Calculated properties

orthorhombic La5NiZn2 (space group Pbam, no. 55) by DFT (r2SCAN) -> volume-normalised absorption cross-section of a small spherical particle in water over 400–700 nm 19 μm²/μm³, volume-normalised absorption cross-section of a small spherical particle in water over 700–1350 nm 4.4 μm²/μm³
tetragonal SrMg2ZnSn (space group I4mm, no. 107) by DFT (r2SCAN) -> density of states at the Fermi energy 0.34 per eV per atom
monoclinic Gd(IO3)3 (gadolinium(III) iodate) (space group P21/c, no. 14) by DFT (r2SCAN) -> computed energy band gap 3.97 eV
AgGaO(SeO4) (space group C2/c) by DFT (r2SCAN) -> electron band mass 0.35 m_0